{"compound": "orthorhombic NbWC2", "space_group": "Pmm2, No. 25", "system": "1 + 1 superlattice", "method": "DFT (r2SCAN)", "density [g/cm³]": 11.35, "mean distance to the nearest neighbour [Å]": 2.211, "lattice constant a [Å]": 2.853, "lattice constant b [Å]": 2.979, "lattice constant c [Å]": 5.177, "mean distance from W to its 6 nearest neighbours [Å]": 2.210}
{"compound": "tetragonal ZrSnS4", "space_group": "I-4, No. 82", "method": "DFT (PBEsol)", "density [g/cm³]": 3.355, "mean distance to the nearest neighbour [Å]": 2.409, "lattice constant a [Å]": 5.650, "lattice constant c [Å]": 10.49, "mean distance from S to its 2 nearest neighbours [Å]": 2.410}
{"compound": "tetragonal MoWIrCo", "space_group": "P4/mmm, No. 123", "system": "2 + 2 superlattice", "method": "DFT (r2SCAN)", "density [g/cm³]": 15.83, "mean distance to the nearest neighbour [Å]": 2.692, "lattice constant a [Å]": 3.807, "lattice constant c [Å]": 15.37, "mean distance from Mo to its 12 nearest neighbours [Å]": 2.701, "mean distance from W to its 12 nearest neighbours [Å]": 2.699}
{"compound": "tetragonal HfZrIn6", "space_group": "P4/nmm, No. 129", "system": "2 + 2 superlattice", "method": "DFT (r2SCAN)", "density [g/cm³]": 8.974, "mean distance to the nearest neighbour [Å]": 3.051, "lattice constant a [Å]": 4.315, "lattice constant c [Å]": 19.06, "mean distance from Zr to its 12 nearest neighbours [Å]": 3.167, "mean distance from Hf to its 12 nearest neighbours [Å]": 3.154}
{"compound": "orthorhombic Sr3CaCuAgSb2", "space_group": "Pmm2, No. 25", "system": "1 + 1 superlattice", "method": "hybrid DFT (HSE06)", "density [g/cm³]": 4.974, "mean distance to the nearest neighbour [Å]": 3.359, "lattice constant a [Å]": 5.522, "lattice constant b [Å]": 5.542, "lattice constant c [Å]": 7.831, "mean distance from Cu to its 14 nearest neighbours [Å]": 3.608}
{"compound": "trigonal PdAu", "space_group": "P-3m1, No. 164", "system": "3 + 3 superlattice", "method": "DFT (r2SCAN)", "density [g/cm³]": 15.38, "mean distance to the nearest neighbour [Å]": 2.725, "lattice constant a [Å]": 4.535, "lattice constant c [Å]": 5.517, "mean distance from Au to its 8 nearest neighbours [Å]": 2.776, "mean distance from Pd to its 8 nearest neighbours [Å]": 2.767}
{"compound": "rhombohedral Hf2Sc2IrNi2Zn", "space_group": "R3m, No. 160", "system": "4 + 4 superlattice", "method": "DFT (r2SCAN)", "density [g/cm³]": 10.20, "mean distance to the nearest neighbour [Å]": 2.710, "lattice constant a [Å]": 4.523, "lattice constant c [Å]": 45.31, "mean distance from Sc to its 14 nearest neighbours [Å]": 2.981, "mean distance from Hf to its 14 nearest neighbours [Å]": 2.977}
{"compound": "tetragonal YGa2Sb", "space_group": "P4/mmm, No. 123", "method": "DFT (PBEsol)", "density [g/cm³]": 6.850, "mean distance to the nearest neighbour [Å]": 3.087, "lattice constant a [Å]": 4.456, "lattice constant c [Å]": 4.274, "mean distance from Y to its 12 nearest neighbours [Å]": 3.108}